1. Sn4Pb3S8 (C2/m, #12): r²SCAN+rVV10 computed energy band gap 0.00 eV
2. Hf2AsPS2 (Imm2, #44): HSE06 computed energy band gap 0.00 eV